DFT results

Compound, Symmetry, Method, Bulk modulus B [GPa]
Hf3CB2, #139, SevenNet-l3i5 (machine-learned potential), 211
SnAgBaNaTe3S, #1, DFT-PBEsol, 25
IrCu3Al8, #89, DFT-PBEsol, 119
MoRuSi4C6, #156, PET-OMat-S (machine-learned potential), 204